Simulation summary

Crystal & Symmetry & Case & Method & Remark & Result \\
\hline
Ga dangling bond with two Sb and one O back-bond near the Al2O3/Ga-terminated GaSb(001) interface & - & 0.0 Å into GaSb from interface 1 (cation-terminated top (001) face of GaSb, in contact with Al2O3) & TASK & one site in one model; the same calculation in HSE06 failed its lab check on Si and SiC & effective correlation energy U (charge 0) 0.02 eV \\
amorphous In-Ga-Zn oxide (In:Ga:Zn = 2:1:3) & - & In atom (bonded to 6 O; 2.50 Å from the defect) at interstitial H (charge -1; as a hydroxyl; nearest metals In at 2.5 Å, In at 2.5 Å, Zn at 2.9 Å, In at 2.9 Å and Zn at 3.0 Å) & LAK on r2SCAN geometries & such values missed their lab check, which had only other elements; a learned potential made the glass; metals trap two of the electrons, and in HSE06 such forms are almost never as stable as charge +1; includes a lasting rearrangement of the glass & quadrupole coupling C_Q of ¹¹⁵In 153 MHz \\
polar Pca2₁ phase of ZrO2 with 6.25 cat.% La and Cl on 3.12% of anion sites & - & 0 GPa, one Zr30La2O62Cl2 quasirandom supercell, spatially uniform +P to −P switching, tetragonal pathway & DFT (LDA) & not checked against measurements & switching barrier 66.3 meV per formula unit; energy of the reversed state relative to the start, with the dopants left in place 29.8 meV per formula unit; spontaneous polarization (half the charge switched along c) 53.5 μC/cm² \\
HfF4(-111) slab & - & reaction Hf* + F* + HCl(g) → HfCl* + HF(g) at a top Hf atom (originally bonded to 6 F), 1.78 nm^2 surface supercell & rev-vdW-DF2//r2SCAN+rVV10 & not checked against measurements & reaction energy of the ligand's uptake 0.24 eV \\
monoclinic Ga2O3 & - & Cl_O–Ca_Ga center, charge +2, spin 1, on the Ga site with 4 O at a mean 1.84 Å and the O site with 3 Ga at a mean 1.91 Å, about C1 symmetry, nucleus: O with 2 Ga at 1.85 to 1.90 Å and 1 Ca at 2.15 Å, 3.83 Å from the atom with the most spin & hybrid DFT (HSE06) & - & isotropic ¹⁷O hyperfine coupling a -41.5 MHz; axial ¹⁷O hyperfine coupling b (A∥ = a + 2b) -35.6 MHz; quadrupole coupling eQVzz/h of ¹⁷O 7.96 MHz; field-gradient asymmetry η 0.78; net spin on the atom (in its Voronoi cell) 0.436 electrons; net s spin on the atom (in its PAW sphere) 0.013 electrons \\
Al2Sc & Fd-3m & free-standing (110) slab, 1.16 nm thick,, 9 atomic layers thick, Al-terminated top and bottom, current in the [1-10] direction at 300 K & PBEsol on rescaled r2SCAN geometries & not checked against measurements & ballistic conductance per width 6.62 G₀/nm; ballistic conductance per cross-sectional area 0.445 ×10¹⁵ S/m²; ratio to the bulk's ballistic conductance per area 0.816; ratio to the bulk's conductivity (at the same constant relaxation time) 0.730 \\
Si(100)-(2×1) with coadsorbed OH and H (one pair per dimer, all OH along one edge of the dimer row) & - & those unreacted O-H bonds that were held in place (1 per cell) around the step O-H* + O-MoO2Cl* → (O)2MoO2* + HCl (earlier: MoO2Cl2 binds at O-H and loses Cl as HCl), supercell cross-section 1.2 nm² & finite-field PBEsol & not checked against measurements; another conformer than in r2SCAN+rVV10; each bond is taken as a local mode & summed infrared intensity of their stretches (before the step, field normal to the surface) 7 km/mol \\
Mo2C & Pbcn & Sn_C defect & optB86b-vdW on r2SCAN geometries & not checked against measurements & solution energy (against bulk Sn and diamond) 7.33 eV \\
reaction Rh(C2H4)2(acac)* → Rh(C2H4)2* + acac* on Rh(211) precovered with 5.6 Al per nm² & - & 1.78 nm² cell, acac: acetylacetonate & RPBE//rev-vdW-DF2 & - & energy of the transition state relative to the gas-phase reactant -0.25 eV \\
4H-SiC & P63mc & S on C's site next to vanadium (V, which isn't a vacancy) on Si's site, 4H polytype, charge +2, spin 1/2, on the quasi-cubic site of C and the quasi-cubic site of Si, about Cs symmetry, nucleus: S with 3 Si at 2.19 to 2.20 Å and 1 V at 2.38 Å, part of the defect, 2.38 Å from the atom with the most spin & DD-PBE0 on HSE06 geometries & the isotropic part lacks core polarization & isotropic ³³S hyperfine coupling a -8.44 MHz; axial ³³S hyperfine coupling b (A∥ = a + 2b) -0.54 MHz \\
amorphous SiO2 with an amorphous HfO2 overlayer & - & O atom (bonded to 2 Si at 1.65 to 1.72 Å and 1 Hf at 2.40 Å; 3.5 Å from the defect's centre; 1.5 Å into the amorphous SiO2 from the interface) at interstitial H (charge +1; 0.9 Å into the amorphous SiO2 from the interface) in a stack & HSE06 ΔSCF & atoms' shifts narrowly missed their lab check; one small model of the interface & core-level O 1s binding-energy shift (relative to the same atom without the defect) 0.65 eV \\
RhSi & Pnma & Sb_Rh defect & PBEsol on r2SCAN geometries & not checked against measurements & solution energy (against bulk Sb and bulk Rh) 4.09 eV \\